{"compound": "CrNaSe2", "space_group": "R-3m, no. 166", "method": "r2SCAN", "effective density of valence states at 300 K [per cm³]": 9.7e+19, "distance to the next valence band of its spin [eV]": 0.00, "distance to the valence top of the other spin [eV]": 0.10}
{"compound": "Ag5Sc6", "space_group": "Immm, no. 71", "method": "r2SCAN", "resistivity times mean free path along worst axis [×10⁻¹⁶ Ω m²]": 35.6}
{"compound": "BiNa2Cs4As", "space_group": "P-6m2, no. 187", "method": "r2SCAN+rVV10", "energy above hull [meV/atom]": 28, "cohesive energy [eV/atom]": 1.87, "density [g/cm³]": 4.20, "formation energy with spin-orbit coupling [eV/atom]": -0.499}
{"compound": "CoMgLa4", "space_group": "F-43m, no. 216", "method": "r2SCAN", "electrons outside the atoms per formula unit": 0.14}